polar orthorhombic (Pca21) Hf₀.₅Zr₀.₅O₂ with Al on 6.25% of the cation sites and compensating vacancies on 1.56% of the O sites, (001) layer biaxially strained by -1%, one Hf₁₅Zr₁₅Al₂O₆₃ quasirandom cell, no configurational averaging / r2SCAN (remark: not checked against measurements) / tr(ε^S)/3 (static, relative) 25.2 / low-frequency dielectric constant along the growth direction at constant strain 30.5 / mean electronic dielectric constant 4.77 / static dielectric constant for E ∥ a (long axis), clamped cell 20.3 / strain-clamped static dielectric constant εbb 25.0 / static relative permittivity εr along the polar c-axis at constant strain 30.5
WSi2 in I4/mmm, jump of one host Si atom into a neighboring Si vacancy, 2.58 Å jump with fractional vector 0, 0, 0.33 / RPBE + a wind-force scattering model (remark: the same calculation in r2SCAN missed its lab check; the scattering model may not suit this case; its sign is often wrong in transition metals) / K (= Z*w·ρ, j ∥ jump direction, negative along the electron flow) 59 μΩ·cm
amorphous HfO₂ with 6.7×10¹⁴ OH/cm², tetrakis(dimethylamido)hafnium adsorbed on a full inhibitor layer of bis(dimethylamino)dimethylsilane (bound by SiMe2(NMe2)2 + H* → SiC4H12N* + C2H7N; 1.7 per nm²), less one molecule per cell,, 1.19 nm² supercell / optB88-vdW//r²SCAN+rVV10 (remark: not checked against measurements; one patch of a glass that a learned potential made) / molecular ΔE_ads (negative for binding) -1.71 eV
GaN, nitrogen vacancy complexed with silicon substituting for gallium (V_N–Si_Ga), spin magnetic moments of 0 and 1 μB in charge states +2 and +1, respectively / DD-r²SCAN + one-dimensional multiphonon theory with HSE06 coupling (remark: the pair isn't bound at some charges; such values missed their lab check badly, and real capture can be far faster) / σn(T = 300 K) for direct multiphonon capture of an electron at a defect of charge +2 3.4e-15 cm²
Cl-terminated α-cristobalite SiO₂(101) (4.9 Cl/nm²), reaction BuSH → SBu* + H* (by S-H scission, opening one of the surface's Si-O bonds; BuSH = butanethiol), 1.63 nm² surface unit cell, gas-phase pressure of 10 Pa / transition-state theory on HSE06-D3(BJ)//r²SCAN+rVV10 (remark: r2SCAN+rVV10 missed its lab check on sticking probabilities; a lower path may exist; the product can fall back, so it assumes a further step that takes 1 s; with estimated vibrations) / lg(r_net / s⁻¹) per site, competing pathways excluded, T = 150 °C -25.7 / lg(r_net / s⁻¹) per site, competing pathways excluded, T = 250 °C -23.5 / lg(r_net / s⁻¹) per site, competing pathways excluded, T = 350 °C -22.0 / lg(r_net / s⁻¹) per site, competing pathways excluded, T = 450 °C -21.0
otherwise H-covered 4H-SiC(0001), reaction C2H5* → H* + C2H4(g) (β-hydride elimination; the group's β H atom goes to the Si atom that bore the alkyl) at two neighbouring top atoms (Si-C2H5 and Si-H), 0.98 nm² cell / HSE06-D3(BJ)//r²SCAN+rVV10 (remark: not checked against measurements) / energy change of reaction, final state = separated products 1.59 eV / ΔE_rxn (adsorbed products, before desorption) 1.40 eV / desorption energy E_des (gaseous product) 0.19 eV
surface reaction CH₂C(CH₂)NCHC_ads → CH₂C(CH₂)N_ads + CHC_ads on NiSi₂(111), Si termination / r²SCAN+rVV10//rev-vdW-DF2 (remark: not checked against measurements) / ΔrE for separately adsorbed species 0.45 eV
SiBrCl* → SiBr* + Cl* on the Si-terminated C54-TiSi₂(111) surface / rev-vdW-DF2 (remark: the saddle has no imaginary mode on a rigid slab; the surface itself rearranges) / Cl-Si separation at the saddle point for the dissociating bond 2.44 angstrom / net atomic Bader charges summed over the adsorbate in the transition state -0.64 e / ΔE_ZPE‡ for the forward reaction -0.02 eV
diamond cubic Si in Fd-3m, interstitial Cl, charge +1, C2 symmetry / HSE06 at r²SCAN's lattice (remark: further local modes may be missing) / mean Cl–Si distance over 2 neighbors of the defect Cl atom in a 64-site cell with one k-point 2.137 angstrom
m-Hf₀.₅Zr₀.₅O₂ (100) slab in vacuum (P21/c, 6 cation layers), hafnium planes alternating with zirconium planes, each surface having 1 oxygen atom(s) per 27 Å² cell replaced with 2 chlorine atoms apiece / one-shot HSE06 on r²SCAN+rVV10 orbitals and geometries (remark: not checked against measurements) / specific surface energy (mean of both faces, relative to the crystal and free HCl and H2O at 0 K) 1.00 J/m2 / energy with respect to the bulk monoclinic (P21/c) phase and isolated HCl and H₂O molecules at 0 K 284.3 meV per cation / energy of the exchange reaction between the bare film and HCl, evolving H₂O, per O replaced by 2 Cl (negative if exothermic) -1.237 eV / ionisation potential shift relative to the clean slab (measured from the bulk valence band maximum, averaged over the two faces) 1.18 eV
(0001) surface of β-Si₃N₄ bearing 6.0 NH₂ and 6.0 NH per square nanometer, band of the Si-N stretch of NH2 bonded to Si (mixed with the motion of the slab's own bonds; one mode per cell) at the reacting site before the step Mo(CO)6 → Mo(CO)5* + CO, cell area 1.5 nm² / rev-vdW-DF2 (remark: not checked against measurements) / IR intensity per cell with the field normal to the surface 17 km/mol
the reaction (Cp)* → cyclo[CCHCHCHCH]* + H* on Ru(10-11) / optB88-vdW//rev-vdW-DF2 (remark: not checked against measurements) / ΔrE for separately adsorbed species 0.06 eV